Computed values

| compound | case | method | remark | distance from the projectile to its nearest atom (at 41.8 fs) [Å] | distance from the projectile to its nearest atom (at 46.4 fs) [Å] | distance from the projectile to its nearest atom (at 138.4 fs) [Å] | distance from the projectile to its nearest atom (at 220.3 fs) [Å] | distance from the projectile to its nearest atom (at 270.8 fs) [Å] | distance from the projectile to its nearest atom (at 338.2 fs) [Å] |
|---|---|---|---|---|---|---|---|---|---|
| GaN(0001) with three Cl for every four top Ga atoms | one impact of a neutral 25 eV Ar atom, normally incident, aim offset 0.1 Å from the highest Ga atom, line passing Cl (1.8 Å above the top) at 1.78 Å and Cl (1.8 Å above the top) at 1.85 Å, slab 0 K, depth origin at the host's highest atom, increasing downward, negative above | r²SCAN molecular dynamics | one trajectory, not a mean | 1.65 | 1.79 | 3.00 | 3.27 | 3.17 | 4.04 |